First-principles data

## gas-phase reaction ZrH4 + H2S → ZrH3(SH) + H2
ωB97M(2)//PBE0-D3(BJ) results
remark: not checked against measurements
reaction enthalpy change, ΔH$_{rxn}$ (298 K): -146.3 kJ/mol

## the gas-phase reaction Hf(CH3)2Cp2 → HfCp2 + C2H6
ωB97M-V//PBE0-D3(BJ) results
remark: not checked against measurements; a ground state's spin is unsure
molar enthalpy of reaction at 298 K: 233.7 kJ/mol

## gas-phase reaction WBr6 + NH3 → WBr5(NH2) + HBr
ωB97M(2)//PBE0-D3(BJ) results
remark: not checked against measurements
reaction enthalpy change, ΔH$_{rxn}$ (298 K): 1.5 kJ/mol

## exchange reaction SnCl$_2$(g) + Al(CH$_3$)$_3$(g) → Sn(CH$_3$)Cl(g) + Al(CH$_3$)$_2$Cl(g)
ωB97M-V//ωB97X-D3(BJ) results
remark: not checked against measurements
enthalpy change from reactants to products at 298 K: -17.3 kJ/mol
ΔG$_{rxn}$ (100 °C, 1 bar): -21.2 kJ/mol
ΔG$_{rxn}$ (200 °C, 1 bar): -22.4 kJ/mol
ΔG$_{rxn}$ (300 °C, 1 bar): -23.7 kJ/mol
ΔG$_{rxn}$ (400 °C, 1 bar): -25.0 kJ/mol

## gas-phase reaction SiF3(O2CH) → SiHF3 + CO2
ωB97M(2)//PBE0-D3(BJ) results
remark: not checked against measurements
reaction enthalpy change, ΔH$_{rxn}$ (298 K): 57.6 kJ/mol

## gas-phase oxidative addition Ru(dmbd)(CO)2 + SiH2Cl2 → RuH(SiHCl2)(dmbd)(CO)2, dmbd: 2,3-dimethylbutadiene
PBE0-D3(BJ)//ωB97X-D3(BJ) results
remark: the same calculation in ωB97M-V missed its lab check on transition metals' reaction enthalpies; the bond is only partly broken in the product
enthalpy change from reactants to products at 298 K: -132.1 kJ/mol

## gas-phase reaction SiMe2(NMe2)2 + NH3 → SiMe2(NH2)(NMe2) + HNMe2
r2SCAN-D4//PBE0-D3(BJ) results
remark: not checked against measurements
reaction enthalpy change, ΔH$_{rxn}$ (298 K): 3.0 kJ/mol

## the gas-phase reaction CH3C(CH2)NCH2 → CH3CCH2 + CH2N
PBE0-D3(BJ) results
remark: not checked against measurements
molar enthalpy of reaction at 298 K: 347.6 kJ/mol
reaction entropy ΔS at T = 298 K and p = 1 bar: 180 J/(mol K)

## gas-phase reaction CH3CH2CH3 → CH3CHCH3 + H
r2SCAN-D4//PBE0-D3(BJ) results
remark: not checked against measurements
molar enthalpy of reaction at 298 K: 384.6 kJ/mol

## gas-phase ligand exchange Ru(Me-amd)2(CO)2 + Si2H6 → RuH(Me-amd)(CO)2 + CH3NC(CH3)N(CH3)SiH2SiH3, Me-amd: N,N'-dimethylacetamidinate
PW6B95-D3(BJ)//ωB97X-D3(BJ) (ωB97X-V for some structures) results
remark: not checked against measurements
enthalpy change from reactants to products at 298 K: 7.5 kJ/mol

## vapor-phase BH$_3$ addition to MoOCl$_4$ producing MoH(BH$_2$O)Cl$_4$
PBE0-D3(BJ)//ωB97X-D3(BJ) results
remark: not checked against measurements; a species has a lower, rearranged form
enthalpy change from reactants to products at 298 K: -42.1 kJ/mol

## gas-phase reaction ZnI2 + H2S → ZnI(SH) + HI
r2SCAN-D4//PBE0-D3(BJ) results
remark: not checked against measurements
reaction enthalpy change, ΔH$_{rxn}$ (298 K): 53.0 kJ/mol